Calculated properties

Task: estimate the PET-OMAD-S (machine-learned potential) result for Cd3SeTe3Zn (R3m).
Answer: second-order elastic constant C44 13.33 GPa, polycrystalline Poisson's ratio ν (Hill average) 0.343, v_L (polycrystal) 3.357 km s⁻¹, aggregate shear-wave velocity V_S 1.641 km s⁻¹ and Debye temperature from elastic constants 174.5 K

Q: What does PET-MAD-S 1.6 (machine-learned potential) give for Pd3TaTi4 (P4/mmm)?
A: The second-order elastic constant C44 is 73.35 GPa, the polycrystalline Poisson's ratio ν (Hill average) is 0.381, the v_L (polycrystal) is 4.678 km s⁻¹, the aggregate shear-wave velocity V_S is 2.049 km s⁻¹ and the Debye temperature from elastic constants is 273.2 K.

Q: What does PET-OMAD-S (machine-learned potential) give for MoZr4 (I4/m)?
A: The second-order elastic constant C44 is 29.05 GPa, the polycrystalline Poisson's ratio ν (Hill average) is 0.362, the v_L (polycrystal) is 4.145 km s⁻¹, the aggregate shear-wave velocity V_S is 1.928 km s⁻¹ and the Debye temperature from elastic constants is 235.7 K.

Task: estimate the HSE result for MgRhSc (I4mm).
Answer: second-order elastic constant C44 61.87 GPa, polycrystalline Poisson's ratio ν (Hill average) 0.245, v_L (polycrystal) 5.220 km s⁻¹, aggregate shear-wave velocity V_S 3.033 km s⁻¹ and Debye temperature from elastic constants 379.8 K

Q: What does PET-MAD-S 1.6 (machine-learned potential) give for BiCuFSr (P4/nmm)?
A: The second-order elastic constant C44 is 30.26 GPa, the polycrystalline Poisson's ratio ν (Hill average) is 0.342, the v_L (polycrystal) is 3.255 km s⁻¹, the aggregate shear-wave velocity V_S is 1.596 km s⁻¹ and the Debye temperature from elastic constants is 191.1 K.

Task: estimate the PET-OMAD-S (machine-learned potential) result for BaBiGa (P3m1).
Answer: second-order elastic constant C44 24.51 GPa, polycrystalline Poisson's ratio ν (Hill average) 0.298, v_L (polycrystal) 2.643 km s⁻¹, aggregate shear-wave velocity V_S 1.418 km s⁻¹ and Debye temperature from elastic constants 147.3 K

Task: estimate the PET-OMat-S (machine-learned potential) result for Al5As5GaSb (P3m1).
Answer: second-order elastic constant C44 33.41 GPa, polycrystalline Poisson's ratio ν (Hill average) 0.250, empirically predicted hardness H_V 5.604 GPa, v_L (polycrystal) 5.316 km s⁻¹, aggregate shear-wave velocity V_S 3.070 km s⁻¹ and Debye temperature from elastic constants 348.7 K

Task: estimate the GGA-PBEsol result for CdGaSbTe (R3m).
Answer: second-order elastic constant C44 18.53 GPa, polycrystalline Poisson's ratio ν (Hill average) 0.296, v_L (polycrystal) 3.585 km s⁻¹, aggregate shear-wave velocity V_S 1.928 km s⁻¹ and Debye temperature from elastic constants 203.5 K